Calculated properties

- FrRb2Ag3Sb2 in R-3m, neutral Fr vacancy defect, 32 atoms per supercell: DFT (r2SCAN) mean outward shift of the defect site's first shell of neighbours -0.042 Å, largest shift of a host atom 0.228 Å
- La2PoH4 in R-3m, neutral H vacancy defect (10-fold site), 49 atoms per supercell: DFT (r2SCAN) mean outward shift of the defect site's first shell of neighbours -0.009 Å, largest shift of a host atom 0.077 Å